Formula; Space group; System; Method; Vacuum work function [eV]
Tb3InN; Pm-3m; (110) surface, ending in TbInN over 2 Tb; DFT-r2SCAN; 3.15